Simulation summary

Ca2ScZrSb4 (P2/m) | r2SCAN+rVV10 (remark: metallic, and in good metals electrons carry most of the heat) | bulk/shear modulus ratio: 2.11 | longitudinal wave speed cL: 4.24 km s⁻¹ | S-wave velocity VS: 2.28 km s⁻¹ | average acoustic velocity: 2.55 km s⁻¹ | TD: 249 K | minimal lattice thermal conductivity (k_min): 0.53 W/m-K
Sr2CaAs2 (P-3m1) | r2SCAN+rVV10 | bulk/shear modulus ratio: 2.41 | longitudinal wave speed cL: 4.01 km s⁻¹ | S-wave velocity VS: 2.07 km s⁻¹ | average acoustic velocity: 2.32 km s⁻¹ | TD: 221 K | minimal lattice thermal conductivity (k_min): 0.46 W/m-K
ε-Zn(OH)2 | r²SCAN | bulk/shear modulus ratio: 2.67 | longitudinal wave speed cL: 4.65 km s⁻¹ | S-wave velocity VS: 2.33 km s⁻¹ | average acoustic velocity: 2.61 km s⁻¹ | TD: 355 K | minimal lattice thermal conductivity (k_min): 1.1 W/m-K
Cs3Cu20Te13 (Fm-3) | r²SCAN (remark: metallic, and in good metals electrons carry most of the heat) | bulk/shear modulus ratio: 3.03 | longitudinal wave speed cL: 3.39 km s⁻¹ | S-wave velocity VS: 1.62 km s⁻¹ | average acoustic velocity: 1.82 km s⁻¹ | TD: 192 K | minimal lattice thermal conductivity (k_min): 0.46 W/m-K
TlNdSe2 (R-3m) | r2SCAN+rVV10 | bulk/shear modulus ratio: 1.76 | longitudinal wave speed cL: 3.31 km s⁻¹ | S-wave velocity VS: 1.88 km s⁻¹ | average acoustic velocity: 2.09 km s⁻¹ | TD: 200 K | minimal lattice thermal conductivity (k_min): 0.40 W/m-K
BaLaGa4 (Immm) | r²SCAN (remark: metallic, and in good metals electrons carry most of the heat) | bulk/shear modulus ratio: 1.39 | longitudinal wave speed cL: 4.30 km s⁻¹ | S-wave velocity VS: 2.61 km s⁻¹ | average acoustic velocity: 2.88 km s⁻¹ | TD: 289 K | minimal lattice thermal conductivity (k_min): 0.60 W/m-K
C10H12BrNO3 (P2_1) | r2SCAN+rVV10 | bulk/shear modulus ratio: 2.13 | longitudinal wave speed cL: 3.48 km s⁻¹ | S-wave velocity VS: 1.87 km s⁻¹ | average acoustic velocity: 2.09 km s⁻¹ | TD: 293 K | minimal lattice thermal conductivity (k_min): 0.89 W/m-K
BaPdCr2O8 (P-3) | r²SCAN | bulk/shear modulus ratio: 1.13 | longitudinal wave speed cL: 3.77 km s⁻¹ | S-wave velocity VS: 2.40 km s⁻¹ | average acoustic velocity: 2.64 km s⁻¹ | TD: 319 K | minimal lattice thermal conductivity (k_min): 0.79 W/m-K